crystal	symmetry	system	theory	remark	result
free pair of neutral arsenic and rhodium atoms	-	lowest electronic state found, relative to the separate atoms	scalar-relativistic r²SCAN	not checked against measurements	pair interaction energy at an interatomic distance of 0.3 Å 9236.0 eV; pair interaction energy at an interatomic distance of 0.35 Å 6160.2 eV; pair interaction energy at an interatomic distance of 0.4 Å 4302.6 eV; pair interaction energy at an interatomic distance of 0.45 Å 3112.3 eV; pair interaction energy at an interatomic distance of 0.5 Å 2220.2 eV; pair interaction energy at an interatomic distance of 0.6 Å 1180.3 eV
the gas-phase ligand exchange MoHCp(CO)3 + AlH3 → MoH2(CO)3 + AlH2Cp	-	-	ωB97M-V//ωB97X-D3(BJ)	not checked against measurements; a species has a lower, rearranged form	reaction enthalpy ΔH_r (298 K) 248.2 kJ/mol; molar Gibbs energy change on reaction at 100 °C and a pressure of 1 bar 229.2 kJ/mol; molar Gibbs energy change on reaction at 200 °C and a pressure of 1 bar 224.1 kJ/mol; molar Gibbs energy change on reaction at 300 °C and a pressure of 1 bar 219.0 kJ/mol; molar Gibbs energy change on reaction at 400 °C and a pressure of 1 bar 213.9 kJ/mol
(111) surface of TiN with a full oxygen overlayer where the next nitrogen layer would lie and hydrogen on every third oxygen atom	-	N atom (in F2N; bonded to 2 F, and to Ti of the surface) of reacted NF3 (split into F2N (on Ti) and F (on Ti)), coverage 1.08 per nm²	RPBE ΔSCF on r²SCAN+rVV10 geometries	not checked against measurements; an idealized termination; other products may be lower	nitrogen 1s core-electron binding energy shift (ΔCEBE) from N bonded to 3 F in gaseous NF3, after addition of the work function of the surface without adsorbate -9.97 eV
gas-phase reaction MoOF4 + HOSiH2OSiH2OH → Mo(OSiH2OSiH2OH)(OH)F4	-	second reactant: a molecular model of a pair of neighbouring silanols; surface modeled: silica	ωB97X-D3(BJ)	-	Hirshfeld charge of Mo in the first reactant 1.13 e; length of the reacting H–O bond in the second reactant 0.97 Å; Mayer's bond order for the reacting hydrogen-oxygen bond in the second-listed reactant 0.93
AlOs	Pm-3m, #221	hydrogen interstitial, most stable site, H next to 2 Os and 2 Al	DFT (r2SCAN)	-	partial charge on hydrogen from Bader analysis -0.48 e; hydrogen atomic volume V from Bader partitioning 3.5 Å³
amorphous Ga-Zn mixed oxide with a molar Ga-to-Zn ratio of 1:1	-	O atom (of a hydroxyl; neighbours Zn at 1.95 Å (which has 3 O), Zn at 1.98 Å (4 O), Zn at 2.26 Å (5 O); H at 0.975 Å; 0.98 Å from the defect) at an O vacancy holding two H (charge +2; as one H on metal and a hydroxyl; the missing O was bonded to 2 Ga and 1 Zn; nearest metals Ga at 1.7 Å, Ga at 2.1 Å, Zn at 2.2 Å, Zn at 3.3 Å and Zn at 3.5 Å)	LAK ΔSCF on r²SCAN geometries	a learned potential made the glass; without the cell's charged background, about 0.2 eV higher per unit of positive charge	O 1s binding energy relative to the average for oxygen in the defect-free film 1.36 eV
C2H2* dissociation to CHC* + H* on O/Mo(110) with 10.7 O atoms/nm²	-	1.12 nm² cell	RPBE//rev-vdW-DF2	the layer has a lower arrangement that the search missed; the layer rearranges into a higher form than its reference, and a lower one may exist; any barrier to entering the layer is left out	E_TS relative to the gas-phase reactant -1.02 eV
clean W(110)	-	reaction Ru(tmm)(CO)3 → Ru(CO)3* + tmm* (Ru(tmm)(CO)3 = tricarbonyl(trimethylenemethane)ruthenium), 1.13 nm² cell	RPBE//r²SCAN+rVV10	r2SCAN+rVV10 missed its lab check on barriers; a higher saddle may lie on the way; the adsorbed molecule has a nearly broken bond	E_TS − E_IS, with the adsorbed state as initial state (IS) 0.90 eV
Si self-diffusion along the Σ9 (221)[1-10] symmetric tilt grain boundary in diamond-cubic Si	-	charge 0	hybrid DFT (HSE06)	not checked against measurements; a lower path may exist	silicon self-interstitial migration barrier, [1-10] direction 0.49 eV; silicon self-interstitial migration barrier, [11-4] direction 1.30 eV
Pd2LaSi2	I4/mmm, #139	(110) top surface, current along [1-11], single crystal with fully diffuse surfaces	r²SCAN + a Boltzmann size-effect model	not checked against measurements; its bulk resistivity comes from a calculation that missed its lab check	thin-film resistivity at 295 K and 5 nm thickness 22.6 micro-ohm cm; thin-film resistivity at 295 K and 10 nm thickness 18.5 micro-ohm cm; thin-film resistivity at 295 K and 20 nm thickness 16.4 micro-ohm cm
wurtzite AlN with 25% Zn and 25% Sn on the cation sublattice	-	stress-free, one quasi-random Al24Zn12Sn12N48 cell	r²SCAN+rVV10	not checked against measurements	a 3.235 Å; cell length c 5.222 Å
RuCl4(g) + 2 H2(g) → Ru(s) + 4 HCl(g)	-	-	optB88-vdW//rev-vdW-DF2	this method missed its lab check, putting depositions too far uphill	electronic energy of reaction -1.63 eV; ΔG at 200 °C with each gas at 1 bar -2.25 eV; ΔG at 300 °C with each gas at 1 bar -2.38 eV; ΔG at 400 °C with each gas at 1 bar -2.51 eV